DFT results

* Al0.25Ga0.75N capped with Si3N4 on its polar surfaces, N dangling bond (backed by two Si and one Ga) (charge +1; 1.4 Å into the amorphous Si3N4 from the interface at the metal face (0001) of Al0.25Ga0.75N; nearest its centre are N at 0.0 Å, N at 1.5 Å and Si at 1.9 Å) in a stack: PBEsol on HSE06 geometries (remark: atoms' shifts narrowly missed their lab check; one small model of the interface) defect-induced initial-state N 1s CLS of a single atom at 3.2 Å from the centre of the defect 0.40 eV, defect-induced initial-state N 1s CLS of a single atom at 3.3 Å from the centre of the defect 0.37 eV